Simulation summary

transition-state theory on rev-vdW-DF2//r²SCAN+rVV10 gives the reaction [C2H3O2]* + Mo(PhEt)2 → [C2H3O2]Mo(PhEt)* + PhEt (Mo(PhEt)2 = bis(ethylbenzene)molybdenum) at a full inhibitor layer of acetic acid (bound by AcOH + NH2* → C2H3O2* + NH3; 4.3 per nm²), less one molecule per cell, on amorphous Si3N4 with 4.3 NH2 and 4.3 NH per nm² (1.16 nm² cell, gas at 10 Pa) (remark: not checked against measurements; from a constrained structure, not a true saddle; its edge-sharing tetrahedra may be unusually reactive; one patch of a glass that a learned potential made; the constraint may raise the top; the slab has a lower form; with estimated vibrations) an activation energy of the reaction from the adsorbed state, from the local Arrhenius slope at 250 °C of 1.93 eV, a log10[k(250 °C)/s⁻¹] for the adsorbed precursor state reacting of -7.1 and a log10 of the reaction probability at 250 °C of -17.9.